Within r²SCAN, CoHf6Te2 (space group #189) is found to have a volume of 20.3 Å³/atom.